Q: What does r2SCAN, against HSE06's band edges give for Mn on Bi's site in Bi14O20(SO4) (Cm)?
A: The donor CTL below the CB minimum is 2.06 eV, the defect acceptor level above the valence band edge is 2.39 eV and the trap depth of the deepest defect level, relative to the nearest band edge is 1.87 eV.

Task: estimate the r2SCAN+rVV10 result for InCo₂Th₂ (P4/mbm, no. 127).
Answer: theoretical bandgap energy 0.00 eV

Task: estimate the r2SCAN meta-GGA result for a (110)-oriented SnPr₃N surface (Pm3̄m, no. 221).
Answer: work function φ 2.32 eV

Task: estimate the r2SCAN+rVV10 result for Al₁₆Pd₇Nb₆ (Fm3̄m, no. 225).
Answer: theoretical density 6.47 g/cm³, energy relative to competing phases 111 meV atom⁻¹, cohesion energy 5.12 eV/atom and Fermi-level density of states 0.43 per eV per atom